Calculated properties

BeGeB<sub>2</sub>N<sub>4</sub> (I-4, #82) was studied in r²SCAN, where its bulk modulus equals 291 GPa. MoInO<sub>4</sub> (Cmmm, #65) was studied in r²SCAN+U, where its bulk modulus equals 209 GPa. Within r²SCAN+U+rVV10, FeO<sub>4</sub>N (Pna2<sub>1</sub>, #33) is found to have a bulk modulus of 24 GPa. Within r²SCAN, PtCo<sub>3</sub>N (P6<sub>3</sub>/mmc, #194) is found to have a bulk modulus of 213 GPa. Within r²SCAN, GdGe39PSe8S31 (P1) is found to have a bulk modulus of 21 GPa. Within r²SCAN, Th<sub>2</sub>K<sub>2</sub>O<sub>5</sub> (C2/m, #12) is found to have a bulk modulus of 62 GPa. Be<sub>3</sub>Ac<sub>4</sub>O<sub>9</sub> (P2<sub>1</sub>2<sub>1</sub>2<sub>1</sub>, #19) was studied in r²SCAN, where its bulk modulus equals 72 GPa. Ti<sub>3</sub>BeCs<sub>2</sub>O<sub>8</sub> (P2<sub>1</sub>, #4) was studied in r²SCAN, where its bulk modulus equals 36 GPa. Within r²SCAN, Pd<sub>5</sub>HfSb<sub>2</sub> (I4/mmm, #139) is found to have a bulk modulus of 49 GPa. Ta<sub>2</sub>RbS<sub>4</sub> (Pmmn, #59) was studied in r²SCAN, where its bulk modulus equals 55 GPa. Within GGA-PBEsol, davemaoite (calcium metasilicate) (Pm-3m, #221) is found to have a bulk modulus of 232 GPa. As measured, it has a bulk modulus of 246 GPa (perovskite, third-order Birch-Murnaghan fit, X-ray diffraction compression). Within r²SCAN+U, IrNi<sub>16</sub>LiO<sub>18</sub> (Cm, #8) is found to have a bulk modulus of 203 GPa. FeMoSi (Pnma, #62) was studied in r²SCAN+rVV10, where its bulk modulus equals 211 GPa. Ni<sub>16</sub>GdBa<sub>14</sub>CsO<sub>32</sub> (Pm, #6) was studied in r²SCAN+U, where its bulk modulus equals 68 GPa. Pd<sub>2</sub>MgNa<sub>2</sub> (I4/mmm, #139) was studied in r²SCAN, where its bulk modulus equals 27 GPa. Within r²SCAN, La<sub>2</sub>N<sub>3</sub>H<sub>3</sub> (P-1, #2) is found to have a bulk modulus of 58 GPa. Within r²SCAN, Ni<sub>3</sub>Ca<sub>4</sub>O<sub>10</sub> (P2<sub>1</sub>/c, #14) is found to have a bulk modulus of 125 GPa. Within r²SCAN+rVV10, Ga<sub>2</sub>Cu<sub>2</sub>Ca<sub>5</sub>As<sub>4</sub>S<sub>2</sub> (P6<sub>3</sub>mc, #186) is found to have a bulk modulus of 67 GPa. Within r²SCAN, GeIr<sub>2</sub>O<sub>6</sub> (P-42<sub>1</sub>m, #113) is found to have a bulk modulus of 278 GPa. Tl2Zn3Se4 (P-4m2) was studied in r²SCAN+rVV10, where its bulk modulus equals 40 GPa. Y2Zr11C12 (P-3) was studied in r²SCAN, where its bulk modulus equals 193 GPa. lutetium scandate (P-1, #2) was studied in r²SCAN, where its bulk modulus equals 171 GPa. La<sub>6</sub>AsS<sub>5</sub> (C2/m, #12) was studied in r²SCAN, where its bulk modulus equals 81 GPa. Within r²SCAN, InSi<sub>54</sub>As<sub>18</sub> (P-3m1, #164) is found to have a bulk modulus of 28 GPa.